Nb3Ni6Al2 [Im-3m] by DFT (r2SCAN) → formation energy from the elements -0.37 eV/atom